| Compound | Case | Theory | Nearest-neighbour C_ads–Rh_surf distance [angstrom] | r(C–H) within the adsorbate [angstrom] | Carbon–carbon bond length in the adsorbate [angstrom] |
|---|---|---|---|---|---|
| C2H2 adsorbed on Rh(111) precovered with 4.0 C per nm² | 1.01 nm² cell | rev-vdW-DF2 | 2.00 | 1.10 | 1.38 |